Computed values

Formula, Space group, Functional, Remark, net spin moment [μB per atom]
Ge4 Nd4 Pb1 Sn1 Zn12, #25, r2SCAN, 4f moments left out, 0.0